Simulation summary

According to r2SCAN, R-phase BiFeO$_{3}$ has a largest spin moment on one atom of 3.955 μB. When it is measured, the ordered moment is 3.8 μB (for Fe, approximate).
At the MACE-MPA-0 (machine-learned potential) level, a neutral v$_\text{Te}$ center in rhombohedral ordered PbTe$_{0.5}$S$_{0.5}$ in R-3m (supercell size: 28 atoms, reference: pure elements) shows a formation energy of 1.65 eV.
At the PBEsol level, the (111) facet of ferrite (Fe) (10.6 Å thick film) (remark: doubtful: it includes the strain energy of another functional's geometry) shows a surface energy of 3.22 J/m2. As measured, Fe (Im-3m) has a mean surface energy of 2.1 J/m² (generally measured just below the melting point).
At the PBEsol level, SrAg4Au in P-6m2 shows a formation energy of -0.27 eV/atom.
According to PBE+D3(BJ), monoclinic LiGaCl$_{4}$ in C2/m has a mean spacing of the layers of 5.812 Å.
At the r2SCAN level, orthorhombic Ir$_{7}$Pt in Cmmm shows a lattice constant a of 5.461 Å, a lattice constant b of 7.729 Å and a lattice constant c of 5.464 Å.
According to vdW-DF-cx, the (0001) facet of hexagonal Mn$_{3}$Ir in P6$_{3}$/mmc (6.0 Å thick film) (remark: doubtful) has a work function of 5.18 eV.
According to LDA+U, a nanosheet of orthorhombic FeOCl in Pmmn (number of layers: 3) (remark: not the ground state) has a magnetic moment of 1.67 μB/atom.
At the MACE-MPA-0 (machine-learned potential) level, the (111) surface of CuAu3 in Pm-3m (9.2 Å film) shows a surface energy of 0.73 J/m2.
At the PBEsol level, orthorhombic PdNi$_{3}$ in Pmmm shows a Poisson's ratio (Hill average) of 0.322, a longitudinal speed of sound in a polycrystal of 5.722 km/s, a transverse speed of sound in a polycrystal of 2.930 km/s and an elastic Debye temperature of 432.6 K.
According to PBEsol, monoclinic PdSeS in P2$_{1}$/c has a bulk modulus of 43 GPa.
At the PBEsol level, hexagonal Cu$_{3}$Sn in P6$_{3}$/mmc shows a density of states within about 0.2 eV of the Fermi level of 0.252 states/eV per atom.